Computed values

## isolated W adatom on W(110) with 0.25 ML of Pd substituted into the surface layer
r²SCAN+rVV10 results
remark: the added element's arrangement is assumed
distance to the nearest W atom (at its lowest site): 2.42 Å
height above the clean surface's outermost atom (at its lowest site): 1.73 Å
Bader charge (at its lowest site): -0.09 e
magnitude of its Hirshfeld spin moment (at its lowest site): 0.00 μB